Simulation summary

Q: What does r²SCAN+rVV10 give for a freestanding (010)-oriented HfO2 thin film 6 cation layers thick, cut from the ferroelectric orthorhombic Pca2_1 phase (polarization along c, 2×1 supercell, unpassivated, 1 Ti on Hf sites per 53 Å², in the central layers) (remark: not checked against measurements)?
A: The solution energy (taking up rutile TiO2 and giving off monoclinic HfO2) is 0.118 eV per Ti.